DFT results

At the DFT-r2SCAN level, ScSn in I4<sub>1</sub>/amd shows an average interband ε₂ between 800 and 2500 nm of 24.
At the DFT-r2SCAN level, Sr<sub>2</sub>PdZn<sub>3</sub>Sn<sub>4</sub> in P-4m2 shows an average interband ε₂ between 800 and 2500 nm of 27.
At the DFT-r2SCAN level, Y<sub>2</sub>C<sub>2</sub>Se in C2/c shows an average interband ε₂ between 800 and 2500 nm of 22.
According to DFT-r2SCAN, YRu<sub>2</sub>Ge<sub>2</sub>B in P4/mmm has an average interband ε₂ between 800 and 2500 nm of 23.